First-principles data

Q: What does HSE06 on r²SCAN+rVV10 geometries give for monoclinic (P21/c) HfO2 with Ba on 6.25% of the cation sites and compensating vacancies on 3.12% of the O sites (clamped to the polar phase's (111) plane at 0% biaxial strain, in its own lowest orientation, one quasi-random Hf30Ba2O62 cell) (remark: not checked against measurements; the monoclinic phase is strongly distorted)?
A: The energy relative to the polar Pca21 film is -7.8 meV per formula unit.

Q: What does GGA-PBEsol give for monoclinic (P21/c) Hf0.5Zr0.5O2 with Ti on 12.5% of the cation sites (clamped to the polar phase's (111) plane at -2% biaxial strain, in its own lowest orientation, one quasi-random Hf14Zr14Ti4O64 cell) (remark: not checked against measurements; the monoclinic phase is strongly distorted)?
A: The energy relative to the polar Pca21 film is -13.1 meV per formula unit.

Task: estimate the r²SCAN+rVV10 result for ZrO₂:Sc (Pca2₁, 12.5% cation-site substitution, 3.12% of O sites vacant for charge balance) (clamped to the polar phase's (001) plane at 0% biaxial strain, in its own lowest orientation, one quasi-random Zr28Sc4O62 cell) (remark: not checked against measurements).
Answer: energy relative to the polar Pca21 film 0.0 meV per formula unit

Q: What does GGA-PBEsol give for Ce-substituted Pca2₁ Hf₀.₅Zr₀.₅O₂, 12.5% of cation sites (clamped to the polar phase's (001) plane at 0% biaxial strain, in its own lowest orientation, one quasi-random Hf14Zr14Ce4O64 cell) (remark: not checked against measurements)?
A: The energy relative to the polar Pca21 film is 0.0 meV per formula unit.

Task: estimate the GGA-PBEsol result for polar orthorhombic (Pca21) HfO2 with Al on 12.5% of the cation sites and compensating vacancies on 3.12% of the O sites (clamped to the polar phase's (001) plane at -2% biaxial strain, in its own lowest orientation, one quasi-random Hf28Al4O62 cell) (remark: not checked against measurements; a more distorted form of the stress-free polar phase is lower).
Answer: energy relative to the polar Pca21 film -10.6 meV per formula unit

Q: What does LDA give for P42/nmc-phase HfO₂ whose cation sites are 6.25% Gd and whose O sites are 1.56% vacant, the vacancies compensating the dopant (clamped to the polar phase's (111) plane at -3% biaxial strain, in its own lowest orientation, one quasi-random Hf30Gd2O63 cell) (remark: the same calculation in r2SCAN+rVV10 missed its lab check; the tetragonal cell is distorted, and is tetragonal only on average)?
A: The energy relative to the polar Pca21 film is -26.8 meV per formula unit.

Task: estimate the GGA-PBEsol result for P21/c Hf₀.₅Zr₀.₅O₂ with 12.5% of the cations replaced by Ga, charge-balanced by O vacancies at 3.12% site concentration (clamped to the polar phase's (001) plane at 0% biaxial strain, in its own lowest orientation, one quasi-random Hf14Zr14Ga4O62 cell) (remark: not checked against measurements).
Answer: energy relative to the polar Pca21 film -40.4 meV per formula unit

Q: What does r²SCAN+rVV10 give for P21/c ZrO₂ with 6.25% of the cations replaced by Ga, charge-balanced by O vacancies at 1.56% site concentration (clamped to the polar phase's (111) plane at +1% biaxial strain, in its own lowest orientation, one quasi-random Zr30Ga2O63 cell) (remark: not checked against measurements)?
A: The energy relative to the polar Pca21 film is 35.3 meV per formula unit.

Task: estimate the r²SCAN result for antipolar orthorhombic (Pbca) Hf0.5Zr0.5O2 with Lu on 6.25% of the cation sites and compensating vacancies on 1.56% of the O sites (clamped to the polar phase's (111) plane at +2% biaxial strain, in its own lowest orientation, one quasi-random Hf15Zr15Lu2O63 cell) (remark: not checked against measurements).
Answer: energy relative to the polar Pca21 film -4.5 meV per formula unit

Q: What does r²SCAN give for O-deficient orthorhombic Pca2_1 Hf₀.₅Zr₀.₅O₂ with uncompensated vacancies on 3.12% of the O sites (clamped to the polar phase's (111) plane at +2% biaxial strain, in its own lowest orientation, one quasi-random Hf16Zr16O62 cell) (remark: not checked against measurements)?
A: The energy relative to the polar Pca21 film is 0.0 meV per formula unit.

Q: What does HSE06 on r²SCAN+rVV10 geometries give for ZrO₂:In (Pca2₁, 6.25% cation-site substitution, 1.56% of O sites vacant for charge balance) (clamped to the polar phase's (111) plane at +2% biaxial strain, in its own lowest orientation, one quasi-random Zr30In2O63 cell) (remark: not checked against measurements)?
A: The energy relative to the polar Pca21 film is 0.0 meV per formula unit.

Task: estimate the GGA-PBEsol result for ZrO₂:La (Pca2₁, 6.25% cation-site substitution, 1.56% of O sites vacant for charge balance) (clamped to the polar phase's (111) plane at -1% biaxial strain, in its own lowest orientation, one quasi-random Zr30La2O63 cell) (remark: not checked against measurements).
Answer: energy relative to the polar Pca21 film 0.0 meV per formula unit

Task: estimate the GGA-PBEsol result for P42/nmc-phase HfO₂ whose cation sites are 12.5% Gd and whose O sites are 3.12% vacant, the vacancies compensating the dopant (clamped to the polar phase's (001) plane at 0% biaxial strain, in its own lowest orientation, one quasi-random Hf28Gd4O62 cell) (remark: the same calculation in r2SCAN+rVV10 missed its lab check; the tetragonal cell is distorted, and is tetragonal only on average).
Answer: energy relative to the polar Pca21 film 1.5 meV per formula unit

Task: estimate the HSE06 on r²SCAN+rVV10 geometries result for P42/nmc-phase HfO₂ whose cation sites are 6.25% Er and whose O sites are 1.56% vacant, the vacancies compensating the dopant (clamped to the polar phase's (001) plane at 0% biaxial strain, in its own lowest orientation, one quasi-random Hf30Er2O63 cell) (remark: the same calculation in r2SCAN+rVV10 missed its lab check; the tetragonal cell is distorted, and is tetragonal only on average).
Answer: energy relative to the polar Pca21 film 43.5 meV per formula unit

Q: What does GGA-PBEsol give for the antipolar Pbca phase of HfO₂ with 3.12% of anion sites occupied by N and 1.56% of O sites left vacant for charge compensation (clamped to the polar phase's (001) plane at -2% biaxial strain, in its own lowest orientation, Hf32O61N2 cell) (remark: not checked against measurements)?
A: The energy relative to the polar Pca21 film is -45.4 meV per formula unit.

Q: What does LDA give for Ce-substituted Pca2₁ HfO₂, 12.5% of cation sites (clamped to the polar phase's (111) plane at 0% biaxial strain, in its own lowest orientation, one quasi-random Hf28Ce4O64 cell) (remark: not checked against measurements)?
A: The energy relative to the polar Pca21 film is 0.0 meV per formula unit.

Q: What does HSE06 on r²SCAN+rVV10 geometries give for Sn-substituted Pca2₁ Hf₀.₅Zr₀.₅O₂, 6.25% of cation sites (clamped to the polar phase's (111) plane at 0% biaxial strain, in its own lowest orientation, one quasi-random Hf15Zr15Sn2O64 cell) (remark: not checked against measurements)?
A: The energy relative to the polar Pca21 film is 0.0 meV per formula unit.

Task: estimate the r²SCAN result for P42/nmc-phase ZrO₂ whose cation sites are 6.25% Ba and whose O sites are 3.12% vacant, the vacancies compensating the dopant (clamped to the polar phase's (111) plane at +2% biaxial strain, in its own lowest orientation, one quasi-random Zr30Ba2O62 cell) (remark: the same calculation in r2SCAN+rVV10 missed its lab check; the polar phase is strongly distorted; the tetragonal cell is distorted, and is tetragonal only on average).
Answer: energy relative to the polar Pca21 film -8.2 meV per formula unit

Q: What does HSE06 on r²SCAN+rVV10 geometries give for antipolar orthorhombic (Pbca) ZrO2 with Ti on 12.5% of the cation sites (clamped to the polar phase's (111) plane at -2% biaxial strain, in its own lowest orientation, one quasi-random Zr28Ti4O64 cell) (remark: not checked against measurements)?
A: The energy relative to the polar Pca21 film is -9.5 meV per formula unit.

Task: estimate the r²SCAN result for Y-doped antipolar orthorhombic Pbca HfO₂ with 6.25% Y on the cation sites and 1.56% charge-compensating O vacancies on the O sites (clamped to the polar phase's (001) plane at -1% biaxial strain, in its own lowest orientation, one quasi-random Hf30Y2O63 cell) (remark: not checked against measurements).
Answer: energy relative to the polar Pca21 film -16.2 meV per formula unit

Q: What does r²SCAN give for monoclinic (P21/c) Hf0.5Zr0.5O2 with Sc on 12.5% of the cation sites and compensating vacancies on 3.12% of the O sites (clamped to the polar phase's (001) plane at -2% biaxial strain, in its own lowest orientation, one quasi-random Hf14Zr14Sc4O62 cell) (remark: not checked against measurements; the polar phase is strongly distorted)?
A: The energy relative to the polar Pca21 film is -28.9 meV per formula unit.

Q: What does HSE06 on r²SCAN+rVV10 geometries give for P21/c Hf₀.₅Zr₀.₅O₂ (clamped to the polar phase's (011) plane at -1% biaxial strain, in its own lowest orientation, one quasi-random Hf16Zr16O64 cell) (remark: not checked against measurements)?
A: The energy relative to the polar Pca21 film is -18.9 meV per formula unit.

Q: What does LDA give for polar orthorhombic (Pca21) HfO2 with Sc on 6.25% of the cation sites and compensating vacancies on 1.56% of the O sites (clamped to the polar phase's (001) plane at +1% biaxial strain, in its own lowest orientation, one quasi-random Hf30Sc2O63 cell) (remark: not checked against measurements)?
A: The energy relative to the polar Pca21 film is -5.4 meV per formula unit.

Task: estimate the GGA-PBEsol result for monoclinic (P21/c) Hf0.5Zr0.5O2 with N on 3.12% of the anion sites and compensating vacancies on 1.56% of the O sites (clamped to the polar phase's (001) plane at -2% biaxial strain, in its own lowest orientation, one quasi-random Hf16Zr16O61N2 cell) (remark: not checked against measurements).
Answer: energy relative to the polar Pca21 film -50.6 meV per formula unit

Task: estimate the r²SCAN+rVV10 result for P42/nmc-phase HfO₂ whose cation sites are 6.25% Lu and whose O sites are 1.56% vacant, the vacancies compensating the dopant (clamped to the polar phase's (111) plane at 0% biaxial strain, in its own lowest orientation, one quasi-random Hf30Lu2O63 cell) (remark: this method missed its lab check).
Answer: energy relative to the polar Pca21 film 45.8 meV per formula unit

Task: estimate the r²SCAN result for non-polar orthorhombic (Pbcn) HfO2 with In on 6.25% of the cation sites and compensating vacancies on 1.56% of the O sites (clamped to the polar phase's (001) plane at 0% biaxial strain, in its own lowest orientation, one quasi-random Hf30In2O63 cell) (remark: not checked against measurements).
Answer: energy relative to the polar Pca21 film 49.4 meV per formula unit

Q: What does HSE06 on r²SCAN+rVV10 geometries give for P21/c ZrO₂ (clamped to the polar phase's (011) plane at -3% biaxial strain, in its own lowest orientation) (remark: not checked against measurements)?
A: The energy relative to the polar Pca21 film is -114.7 meV per formula unit.

Task: estimate the GGA-PBEsol result for P21/c HfO₂ with 12.5% of the cations replaced by La, charge-balanced by O vacancies at 3.12% site concentration (clamped to the polar phase's (001) plane at 0% biaxial strain, in its own lowest orientation, one quasi-random Hf28La4O62 cell) (remark: not checked against measurements).
Answer: energy relative to the polar Pca21 film -10.2 meV per formula unit

Q: What does HSE06 on r²SCAN+rVV10 geometries give for monoclinic (P21/c) ZrO2 with Sn on 6.25% of the cation sites (clamped to the polar phase's (111) plane at +2% biaxial strain, in its own lowest orientation, one quasi-random Zr30Sn2O64 cell) (remark: not checked against measurements)?
A: The energy relative to the polar Pca21 film is -4.2 meV per formula unit.

Task: estimate the LDA result for Mg-doped antipolar orthorhombic Pbca Hf₀.₅Zr₀.₅O₂ with 6.25% Mg on the cation sites and 3.12% charge-compensating O vacancies on the O sites (clamped to the polar phase's (001) plane at +2% biaxial strain, in its own lowest orientation, one quasi-random Hf15Zr15Mg2O62 cell) (remark: not checked against measurements).
Answer: energy relative to the polar Pca21 film -22.5 meV per formula unit

Q: What does r²SCAN give for polar orthorhombic (Pca21) Hf0.5Zr0.5O2 with Ba on 6.25% of the cation sites and compensating vacancies on 3.12% of the O sites (clamped to the polar phase's (111) plane at 0% biaxial strain, in its own lowest orientation, one quasi-random Hf15Zr15Ba2O62 cell) (remark: not checked against measurements)?
A: The energy relative to the polar Pca21 film is 0.0 meV per formula unit.

Task: estimate the HSE06 on r²SCAN+rVV10 geometries result for the antipolar Pbca phase of ZrO₂ with 3.12% of anion sites occupied by N and 1.56% of O sites left vacant for charge compensation (clamped to the polar phase's (001) plane at -2% biaxial strain, in its own lowest orientation, Zr32O61N2 cell) (remark: not checked against measurements).
Answer: energy relative to the polar Pca21 film -32.9 meV per formula unit